Simulation summary

HSE run on sphalerite zinc selenide, Pb replacing Zn, most favourable atomic arrangement for each defect charge (remark: not checked against measurements) finished: transition level above the valence band top at a hydrostatic volume change of -1.5% (+1/0) = 0.904 eV, transition level above the valence band top at a hydrostatic volume change of +1.5% (+1/0) = 0.878 eV, transition level above the valence band top at -2% biaxial strain in the (001) plane (+1/0) = 0.842 eV, transition level above the valence band top at +2% biaxial strain in the (001) plane (+1/0) = 0.776 eV, transition level above the valence band top at -1% strain under uniaxial stress along [110] (+1/0) = 0.848 eV, transition level above the valence band top at +1% strain under uniaxial stress along [110] (+1/0) = 0.860 eV
HISS run on HfO2/GaAs(110) interface with a nearby arsenic vacancy, d = 0.9 Å from interface 1 on the GaAs side, upper GaAs (110) face contacting HfO2, 3×Ga + 1×Hf coordination (remark: one site in one model; shallow levels aren't counted; includes a wider rearrangement of the stack; the defect moves or rebonds away from this site) finished: stable charge with the Fermi level at the VBM of GaAs = 1 e, stable charge with the Fermi level at the CBM of GaAs = -3 e
rev-vdW-DF2 run on bilayer WSSe along the AbA BcB → AbA CaC sliding path (bottom layer S-W-Se, top layer Se-W-S, read upward), under +2% biaxial strain, stacking listed bottom to top, anions in uppercase (remark: not checked against measurements; sensitive to the choice of valence shells) finished: interlayer binding energy = 21.76 meV/Å², sliding barrier = 15.82 meV per unit cell, sliding barrier per area = 1.679 meV/Å², peak interlayer shear stress = 447 MPa
GGA-PBEsol run on a single V adatom on monolayer 1T-HfS2 (remark: the same calculation in r2SCAN+rVV10 missed its lab check on metal adatoms) finished: adsorption energy from the free atom (negative if bound) = -4.478 eV
collision-limit rate theory on r2SCAN-D4//ωB97X-D3(BJ) run on gas-phase protolysis ScCp2Cl + HI → ScCp2I + HCl (remark: the same calculation in ωB97M-V missed its lab check on rates; no saddle was found, and the real rate may be far lower) finished: log10 of an upper bound on the rate constant in cm³ molecule⁻¹ s⁻¹ (100 °C, high-pressure limit) = -10.5, log10 of an upper bound on the rate constant in cm³ molecule⁻¹ s⁻¹ (200 °C, high-pressure limit) = -10.4, log10 of an upper bound on the rate constant in cm³ molecule⁻¹ s⁻¹ (300 °C, high-pressure limit) = -10.3, log10 of an upper bound on the rate constant in cm³ molecule⁻¹ s⁻¹ (400 °C, high-pressure limit) = -10.2
r²SCAN run on amorphous InGaZnO_x (In/Ga/Zn molar ratio 1/4/1), O atom (bonded to 1 In and 2 Ga at 1.82 to 2.11 Å), quenched structure 5, no defects (remark: such values missed their lab check; a learned potential made the glass) finished: quadrupole coupling C_Q of ¹⁷O = 4.82 MHz, field-gradient asymmetry η = 0.85
r²SCAN run on In-Ga-O in the amorphous phase (In:Ga at. ratio 2:1), O atom (bonded to 1 In and 2 Ga; 3.16 Å from the defect) at interstitial H (charge +1; as a hydroxyl; nearest metals In at 2.3 Å, In at 2.6 Å, In at 2.7 Å, In at 2.7 Å and Ga at 3.0 Å) (remark: such values missed their lab check; a learned potential made the glass) finished: quadrupole coupling C_Q of ¹⁷O = -3.90 MHz, field-gradient asymmetry η = 0.57
LAK on r2SCAN geometries run on amorphous InGaZnO_x (In/Ga/Zn molar ratio 5/1/6), O atom (bonded to 4 Zn; 2.86 Å from the defect) at interstitial H (charge -1; as H on metal; nearest metals Zn at 1.6 Å, In at 2.6 Å, Zn at 2.7 Å, Ga at 3.1 Å and Zn at 3.1 Å) (remark: such values missed their lab check; a learned potential made the glass; usually not the lowest form at this charge; includes a lasting rearrangement of the glass) finished: quadrupole coupling C_Q of ¹⁷O = 2.87 MHz
HSE run on baddeleyite-type hafnium oxide, H interstitial next to an O interstitial, spin magnetic moments of 1 and 0 μB in charge states -2 and -3, respectively, metastable in charge state -2 (remark: one charge is never the lowest (negative U); the pair isn't bound at some charges) finished: mass-weighted displacement ΔQ between the charge states (-2/-3) = 3.06 amu^½ Å, largest displacement of an atom between the charge states (-2/-3) = 0.42 Å
r²SCAN run on In-Ga-O in the amorphous phase (In:Ga at. ratio 3:1), O atom (bonded to 3 In and 1 Ga; 3.95 Å from the defect) at interstitial H (charge +1; as a hydroxyl; nearest metals In at 2.7 Å, In at 2.7 Å, In at 2.8 Å, In at 2.9 Å and In at 3.0 Å) (remark: such values missed their lab check; a learned potential made the glass; includes a lasting rearrangement of the glass) finished: quadrupole coupling C_Q of ¹⁷O = -0.83 MHz, field-gradient asymmetry η = 0.41
r2SCAN+rVV10 run on H-terminated InN(000-1) apart from the reaction site, reaction CH3* + H* → CH4(g) (recombinative desorption) at two neighbouring top atoms (N-CH3 and N-H), fractional H surface coverage 0.75, slab supercell with 1.30 nm² surface area per side finished: zero-point correction to the reaction energy (to the separated products) = -0.16 eV
optB88-vdW//rev-vdW-DF2 run on the reaction SiH4* + Cl* → SiH3* + HCl* on Si-terminated PtSi(011) (axes b < a < c) precovered with 6.3 Cl per nm², 1.58 nm² cell (remark: the same calculation in rev-vdW-DF2 missed its lab check on clean surfaces' barriers; the surface itself rearranges; only an estimate, as no saddle converged) finished: reverse activation barrier from the separately adsorbed products = 0.86 eV